At the r2SCAN level, Na2HgSiO4 (I-42m) shows a total (electronic + ionic) dielectric constant of 8.5.

At the r2SCAN+U level, MgNi2F6 (P42/mnm) (temperature: 300) (remark: without scattering by spins) shows a maximum directional κL at 300 K from the r2SCAN+U phonon Boltzmann transport equation of 17.40 W/(m K), an average κL at 300 K without isotope scattering (r2SCAN+U, phonon BTE) of 14.45 W/(m K), a BTE-calculated LTC along the a axis at 300 K using r2SCAN+U of 12.56 W/(m K), a lattice contribution to the thermal conductivity along b at 300 K (Peierls–Boltzmann equation, r2SCAN with a Hubbard U correction) of 12.56 W/(m K) and a κL along c at 300 K (r2SCAN+U, phonon BTE) of 17.40 W/(m K).

At the r2SCAN level, thorium oxyselenide (P4/nmm) shows a G-modulus of 64 GPa and a Young's modulus of 163 GPa.

According to r2SCAN, ordered Ta0.75Nb0.25C (Cmmm) has a D_calc of 12.74 g/cc, a signed distance to the hull of all other phases (positive above) of 9 meV atom⁻¹, an atomisation energy per atom of 8.27 eV/atom and a density of states at the Fermi level of 0.31 per eV per atom.

At the HSEsol, of the electrons alone, at long wavelengths level, Ag2HgO2 (P43212) shows a refr. index of 2.483 and a birefringence δ of 0.207.

At the Boltzmann equation in PET-MAD, on a structure that the potential relaxed and DFT didn't level, magnesium metaphosphate (C2/c) (temperature: 300) shows a wave-like tunneling fraction of κL at 300 K from the Boltzmann transport equation with a machine learning potential of 28.65 %, a MLIP-BTE ratio of four-phonon to total scattering for heat-conducting modes at T = 300 K of 15.4 %, a Λ at κ_cum/κL = 0.5 (MLP-based phonon BTE, 300 K) of 5.5 nm, a lattice thermal conductivity along the a axis at 300 K from the Boltzmann transport equation with a machine learning interatomic potential of 1.77 W/(m K), a BTE-calculated LTC along the b axis at 300 K using a machine-learning force field (MLFF) of 1.85 W/(m K) and a lattice contribution to the c-axis thermal conductivity at 300 K from Boltzmann transport theory with a machine learning potential (MLP) of 1.61 W/(m K).

According to HSEsol, SrSn3S4 (R-3m) has a theoretical direct gap Eg^dir of 0.43 eV, a theoretical SOC-corrected band gap of 0.39 eV, a D_calc of 4.80 g/cc and a signed distance to the hull of all other phases (positive above) of 104 meV atom⁻¹.

According to r2SCAN, the (001) surface of NaRu2O4 (Pnma) has a surface energy per unit area of 1.16 J m-2.

According to Eliashberg theory (on r2SCAN's linear response, with PBEsol's spin-orbit correction), PdTe5 (P2/m) has a ξ0 (clean limit, r2SCAN + any SOC correction) of 419 nm, a λep⟨(ħω)²⟩ in r²SCAN, including any correction for spin–orbit coupling of 62 meV² and an ω_log (r2SCAN, with any SOC correction) of 8.1 meV.

According to r2SCAN+rVV10, SnTe (R3m) has a compression modulus of 37 GPa. In the lab, SnTe (NaCl type, Fm-3m) shows a bulk modulus of 42 GPa (mean cation polyhedral modulus, equals crystal's by symmetry).

At the DD-r2SCANH with spin-orbit coupling level, ordered Mg0.5Hg0.25Cd0.25Se (I-42m) shows a theoretical energy band gap of 2.33 eV.

At the r2SCAN+rVV10 level, TlLuS2 (R-3m) shows a cell volume per atom of 24.6 Å³ per atom.

At the r2SCAN level, HoPtAl (Pnma) shows a plasma energy ħω_p (r2SCAN) of 3.66 eV, a ρ(300 K) for 8 nm × 8 nm wire from r2SCAN of 41.0 uOhm cm, a phonon contribution to the resistivity at 77 K (Ziman formula, r2SCAN meta-GGA) of 5.82 uOhm cm, a r2SCAN Drude scattering time τ at 300 K of 11.7 fs, a relative temperature coefficient of the electron-phonon resistivity, d(ln ρ)/dT, at 300 K of 0.356 % per K and a maximum-to-minimum directional resistivity ratio from the r²SCAN functional of 2.01.

At the r2SCAN level, CuNiF6 (R-3) shows a G-modulus of 31 GPa and a Young's modulus of 78 GPa.

At the G0W0@r2SCAN level, Ti2MoIr (Fm-3m) shows an excited-electron lifetime at 2 eV from one-shot GW of 13.9 fs, an electron λ_inel (2 eV, G₀W₀) of 3.9 nm, an electron λ_inel (5 eV, G₀W₀) of 1.0 nm, a hot-hole lifetime at 2 eV (G0W0) of 4.0 fs and a hole IMFP at 2 eV (G0W0) of 1.84 nm.

At the r2SCAN level, CoGa4 (R-3m) shows a ratio of the two largest principal plasma energies (smaller/larger) of 1, a solar absorptance of a flat surface of 34 %, a visible light transmittance of a film 200 nm thick of 0.00 %, a plasmonic quality factor −ε1/ε2 at 555 nm of 0.16, a reflectivity R(λ = 555 nm) of 65 % and a polarised reflectance contrast ΔR at 555 nm of 3 points.

According to HSE06, Ca2YNbO6 (P21/c) has a total magnetic moment per atom of 0.00 μB per atom.

At the r2SCAN+U level, TlFeMo2O8 (P-3) shows a compression modulus of 16 GPa.

At the r2SCAN level, Rh2TaGa (213) (I4/mmm) shows a surface energy per unit area of 2.27 J m-2.

According to r2SCAN, Fe5GaAl2 (I4/mmm) has a D_calc of 6.67 g/cc, an atomisation energy per atom of 4.28 eV/atom and a density of states at the Fermi level of 0.70 per eV per atom.

At the r2SCAN+rVV10 level, Na2InBi5 (310) (I4/mmm) shows a surface energy per unit area of 0.44 J m-2.

According to HSE06 with spin-orbit coupling where it matters, at 300 K, AgInSeS (Cc) (carriers: holes) has a HSE06 density-of-states hole mass mdh of 0.62 m0.

According to r2SCAN+rVV10, SrTe3O8 (P42/m) has a maximum acousto-optic figure of merit M2 for longitudinal waves of 8.60 10⁻¹⁵ s³/kg, a maximum Brillouin figure of merit n⁷p²/(ρv) of 97.6 10⁻⁹ m² s/kg and a pressure derivative of the average refractive index (dn/dP) of 2.20 10⁻³ per GPa.

According to PBEsol, Ti2Mo2C3 (C2/m) has an enthalpy of formation of -0.62 eV/atom.